Calculated properties

Task: estimate the rev-vdW-DF2 result for MoO(HCl)(NH2)Cl3 on Mo/N-terminated β-Mo2N(001) (remark: some starts fell apart, so it may be short-lived).
Answer: adsorbate net charge from Bader charge analysis -1.99 e and work function change upon adsorption at one adsorbate per 1.08 nm² -0.40 eV